DFT results

formula	symmetry	system	functional	remark	result
TbWC<sub>2</sub>	Pnma	(101) slab, Tb termination above C and Tb	r2SCAN	-	Tb surface-atom displacement along the outward normal, referenced to the slab center -0.22 Å
ZnAl2GeN4	I-42m	(101) surface, ending in half a plane of Zn over N, from the bulk band edges	HSE06	-	E<sub>vac</sub> − E<sub>VBM</sub> 6.56 eV
Ge3TeSe2	P3m1	(11-20) surface, ending in Ge3TeSe2 over Ge3TeSe2	r2SCAN+rVV10	-	average surface stress (f<sub>xx</sub> + f<sub>yy</sub>)/2 (positive in tension) 0.4 N/m
monoclinic NaSbS2	C2/c	S vacancy, in the growth that favours it most	r2SCAN with HSE06 band edges	-	formation energy with the Fermi level at midgap 0.83 eV
CdIn<sub>4</sub>P<sub>4</sub>Se	R3m	(11-20) slab, CdIn<sub>4</sub>P<sub>4</sub>Se termination above CdIn<sub>4</sub>P<sub>4</sub>Se, from the bulk band edges	r2SCAN+rVV10	-	E<sub>vac</sub> − E<sub>VBM</sub> 5.42 eV
Ge4SeS3	P-1	Ga on Ge's site, site 2i at 0.38 0.25 0.88	DD-RSH-CAM	-	emission bandwidth at 300 K for electron capture by a center of charge 0 0.38 eV
K<sub>2</sub>Cu<sub>3</sub>(SeO<sub>3</sub>)<sub>4</sub>	P-1	(01-1) slab, O termination above Se	r2SCAN	-	average surface stress (f<sub>xx</sub> + f<sub>yy</sub>)/2 (positive in tension) 0.7 N/m
Sr6YRh(BO3)6	R-3	Rh vacancy, in the growth that favours it most	r2SCAN with HSE06 band edges	further charges may be stable	formation energy in the +1 charge state with the Fermi level at the valence band maximum 4.70 eV; formation energy in the -1 charge state with the Fermi level at the valence band maximum 6.22 eV; formation energy in the -2 charge state with the Fermi level at the valence band maximum 6.30 eV; formation energy in the -3 charge state with the Fermi level at the valence band maximum 7.73 eV
neodymium perchlorate (Nd(ClO<sub>4</sub>)<sub>3</sub>)	P6<sub>3</sub>/m	(11-20) slab, O termination above 2 O, half a plane of Cl<sub>2</sub>O<sub>2</sub>, 2 O, Cl, 2 O and Cl	r2SCAN	-	E<sub>surf</sub> 0.18 J/m^2
Be<sub>2</sub>Si<sub>2</sub>As<sub>3</sub>P	C2	Al dopant on a Be site	HSE06	-	ε(+/0) − E<sub>v</sub> 1.55 eV; E<sub>c</sub> − ε(+/0) 0.05 eV
TaNb4Se2S2	C2/m	(001) surface, ending in Se over Nb	r2SCAN	-	E<sub>surf</sub> 0.75 J/m^2
Cs<sub>2</sub>Li<sub>2</sub>GeO<sub>4</sub>	P-1	(001) slab, Cs termination above O	r2SCAN	-	E<sub>surf</sub> 0.32 J/m^2